Formula & Symmetry & Functional & Mean distance from the Se site to its first shell of neighbours [Å] \\
\hline
monoclinic La$_4$AgSe$_7$ & C2/m, no. 12 & r2SCAN & 2.935 \\